Computed values

When AgHg2AlS4 in I-42m, no. 121 is calculated with PET-OMat-S (machine-learned potential), the bulk modulus is 55 GPa. When CdGaPSe in R3m, no. 160 is calculated with RPA@r2SCAN, the formation energy is -0.54 eV per atom. When Sc3Au2Zn4 in C2/m, no. 12 is calculated with r2SCAN+SOC, the formation energy is -0.61 eV per atom. When Y2W in I4/mmm, no. 139 (at a pressure of 8 GPa) is calculated with HSE03, the calculated band gap is 0.00 eV.